With r2SCAN, we obtain for the (01-11) CuBeAlSi2S7 surface (space group #144) (remark: may be polar) a surface formation energy of 0.49 J/m².

With r2SCAN, we obtain for the (10-10) BaNb4O11 surface (space group #182) a surface formation energy of 0.87 J/m².

Calculations on the (10-11) BaCuSi2BS7 surface (space group #144) with r2SCAN yield a surface formation energy of 0.37 J/m².

Calculations on the (102) Co3Ni surface (space group #51) with r2SCAN yield a surface formation energy of 2.53 J/m².

With r2SCAN, we obtain for the (110) ThNi2RuBe2 surface (space group #65) (NSP calculation) a surface formation energy of 2.16 J/m².

With r2SCAN, we obtain for the (11-23) surface of Ta3CoB5 (space group R32) (no spin) a surface formation energy of 2.76 J/m².

Calculations on the (131) Mn5B6 surface (space group #65) with r2SCAN yield a surface formation energy of 2.28 J/m².

Calculations on the (10-12) TaNbN2 surface (space group #187) with r2SCAN yield a surface formation energy of 3.19 J/m².

Calculations on the (21-30) surface of Zr2Te (space group P-62m) with r2SCAN yield a surface formation energy of 0.99 J/m².

Calculations on the (211) surface of ZrTe (space group I41md) with r2SCAN yield a surface formation energy of 1.11 J/m².

With PBEsol, we obtain for the (001) Ir2GaAl surface (space group #123) a surface formation energy of 1.70 J/m².

Calculations on the (110) CsMgNbO4 surface (space group #216) with r2SCAN yield a surface formation energy of 0.65 J/m².

With r2SCAN, we obtain for the (001) surface of In4GaN5 (space group P21) a surface formation energy of 1.59 J/m².

With r2SCAN, we obtain for the (121) cementite-type Pd3P surface (remark: perhaps lowered by a distortion) a surface formation energy of 1.30 J/m².

Calculations on the (021) surface of TmNi2RuBe2 (space group Cmmm) (no spin) with LDA yield a surface formation energy of 2.66 J/m².

With r2SCAN, we obtain for the (11-20) Hf6CoSb2 surface (space group #189) (NSP calculation) a surface formation energy of 1.70 J/m².